Calculated properties

compound, case, functional, net spin magnetization summed over all Mg sites [electrons], net spin magnetization summed over all O sites [electrons]
periclase (MgO), "oxygen–magnesium divacancy (VO–VMg), q = +1, S = 1/2, near-C4v symmetry", PBEsol on HSE06 geometries, -0.01, 1.01